Simulation summary

Q: What does AM05 give for Al substituting for Ni (site 6 of 6) in Pt2Ni6GeSi7 (Pm) (16.7% Al)?
A: The mean density of states in a window of roughly ±0.4 eV centred on E$_{F}$ is 0.333 states/eV per atom.

Q: What does PBEsol give for a neutral missing titanium atom in Ti$_{2}$Ni (Fm$\bar{3}$m) (cell size N$_{atoms}$ = 24)?
A: The mean density of states in a window of roughly ±0.4 eV centred on E$_{F}$ is 1.540 states/eV per atom, the total magnetic moment per cell is 0.003 μ_B and the largest local spin magnetic moment μ$_{spin}$ is 0.001 μ_B.

Q: What does RPBE give for tetragonal zirconium trialuminide?
A: The mean density of states in a window of roughly ±0.4 eV centred on E$_{F}$ is 0.270 states/eV per atom.

Q: What does PBEsol give for SnCu$_{2}$Mg (P6$_{3}$/mmc)?
A: The mean density of states in a window of roughly ±0.4 eV centred on E$_{F}$ is 0.262 states/eV per atom.